DFT results

optB86b-vdW gives a bilayer of GaSe-type Ga2SSe (S-Ga-Ga-Se from the bottom) on SnS2 in AbC AccA stacking (sites lettered from the bottom, anions in capitals, strained to a common lattice) (remark: not checked against measurements) a ΔV (top vacuum − bottom vacuum) of 325.2 mV, a rigid-layer shear (C) mode frequency of 16.6 1/cm and a rigid-layer breathing mode frequency of 30.4 1/cm. optB86b-vdW gives a bilayer of GaSe-type GaInS2 (S-Ga-In-S from the bottom) on SnSe2 in AbC CaaC stacking (sites lettered from the bottom, anions in capitals, strained to a common lattice) (remark: not checked against measurements) a ΔV (top vacuum − bottom vacuum) of -236.1 mV.